[vdW-DF2] triclinic C₁₈H₁₂N₄ in P1̄, (001)-plane biaxial strain: +3%, cell clamped out of plane (remark: doubtful): harmonic mean of the directional hole effective masses = 1.231 m_e
[WC] tetragonal CuRuW₂ in P4/mmm: near-Fermi-level density of states (DOS, window half-width ≈ 0.2 eV) = 0.611 states/eV per atom, Fermi velocity averaged over the Fermi surface = 4.684 10⁵ m/s
[r2SCAN] tetragonal SnV₂BaO₆ in P4/mmm: near-Fermi-level density of states (DOS, window half-width ≈ 0.2 eV) = 0.302 states/eV per atom, spin polarization near EF = 99.76 %, maximum local spin moment = 1.081 μB
[LDA+U] cubic MoMgF₆ in Fm3̄m: near-Fermi-level density of states (DOS, window half-width ≈ 0.2 eV) = 0.866 states/eV per atom, spin polarization near EF = 100 %, maximum local spin moment = 1.582 μB